Computed values

Q: What does r2SCAN give for Sr3MgTa2O9 (space group P-3c1)?
A: The volume is 12.8 Å³/atom.

Q: What does PBE give for Cu4Sr7S4 (space group P-3m1, #164)?
A: The volume is 27.7 Å³/atom.